N_O in low-density a-InGaZnO₄ (4.75 g/cm³), at an O site originally bonded to In at 2.11 Å, In at 2.14 Å, In at 2.26 Å / HISS (remark: a learned potential made the glass; not checked against measurements, and a related check on crystals missed; one site in one model) / (+1/-1) defect level below the bottom of the conduction band 1.13 eV / (+1/-1) defect level above the top of the valence band 2.51 eV